First-principles data

1. AgRa2ReS4O2 [I4/mmm]: r2SCAN meta-GGA (remark: doubtful: the cell and its end members may not have kept one structure) enthalpy of mixing ΔH_mix from the Fm-3m end members AgRa2ReO6 and AgRa2ReS6 -16.69 meV/atom